Calculated properties

Calculations on Ti7S12 (P-1) with r²SCAN yield a crystallographic density Dx of 3.39 g/cc, an energy relative to competing phases of -1 meV/atom, a crystal binding energy relative to isolated atoms of 5.17 eV/atom and a density of states at the Fermi energy of 0.44 per eV per atom.
With r²SCAN+U+rVV10, we obtain for V4Ti2O9 (P-3c1) a crystallographic density Dx of 4.80 g/cc and an energy relative to competing phases of -11 meV/atom.
Calculations on Y2B3C2 (Cmmm) with r²SCAN yield a crystallographic density Dx of 4.59 g/cc, an energy relative to competing phases of 3 meV/atom, a crystal binding energy relative to isolated atoms of 6.61 eV/atom and a density of states at the Fermi energy of 0.29 per eV per atom.
With r²SCAN, we obtain for HgAg2SiSe4 (I-42m) a crystallographic density Dx of 6.10 g/cc, an energy relative to competing phases of 15 meV/atom and a crystal binding energy relative to isolated atoms of 2.94 eV/atom.
With r²SCAN, we obtain for Mg2AgGa3 (Pmm2) a crystallographic density Dx of 5.60 g/cc, an energy relative to competing phases of 37 meV/atom, a crystal binding energy relative to isolated atoms of 2.59 eV/atom and a density of states at the Fermi energy of 0.31 per eV per atom.
With r²SCAN, we obtain for hexagonal zinc telluride (P63mc) a crystallographic density Dx of 5.61 g/cc, an energy relative to competing phases of 6 meV/atom and a crystal binding energy relative to isolated atoms of 2.43 eV/atom. Experiment gives ZnTe (F-43m) a density of 5.7 g/cm³ (300 K) and a cohesive energy of 109 kcal/mol.
Calculations on Sn3Zr5 (P63/mcm) with r²SCAN+rVV10 yield a crystallographic density Dx of 7.47 g/cc, an energy relative to competing phases of -30 meV/atom, a crystal binding energy relative to isolated atoms of 5.71 eV/atom and a density of states at the Fermi energy of 0.48 per eV per atom.
With r²SCAN, we obtain for ZrRb2Te3 (P21/c) a crystallographic density Dx of 4.49 g/cc, an energy relative to competing phases of -20 meV/atom and a crystal binding energy relative to isolated atoms of 3.57 eV/atom.
With r²SCAN, we obtain for RhBaGe3 (I4mm) a crystallographic density Dx of 7.17 g/cc, an energy relative to competing phases of 11 meV/atom, a crystal binding energy relative to isolated atoms of 4.41 eV/atom and a density of states at the Fermi energy of 0.35 per eV per atom.
Calculations on In3Te2Se2 (P-3m1) with r²SCAN+rVV10 yield a crystallographic density Dx of 5.69 g/cc, an energy relative to competing phases of 32 meV/atom and a crystal binding energy relative to isolated atoms of 3.14 eV/atom.
With r²SCAN, we obtain for Sn3Pd7Mn2 (P-3m1) a crystallographic density Dx of 10.30 g/cc, an energy relative to competing phases of 17 meV/atom, a crystal binding energy relative to isolated atoms of 4.24 eV/atom and a density of states at the Fermi energy of 0.38 per eV per atom.
Calculations on B19 PtMo with r²SCAN yield a crystallographic density Dx of 15.98 g/cc, an energy relative to competing phases of -58 meV/atom, a crystal binding energy relative to isolated atoms of 6.00 eV/atom and a density of states at the Fermi energy of 0.69 per eV per atom. Experimentally, PtMo (phase not stated) has a density of 15.7 g/cm³ (approximate).